- C at an interstitial site of the asymmetric 31° (-5 -3 4)/(-3 2 1) grain boundary in θ-CuAl<sub>2</sub>, site at rank 13 of 95 in descending stability according to a machine-learned interatomic potential, solute atoms per area 0.91 nm⁻²: DFT (r2SCAN) (remark: not checked against measurements) segregation energy from its most stable site in bulk CuAl2 (negative if bound) 0.04 eV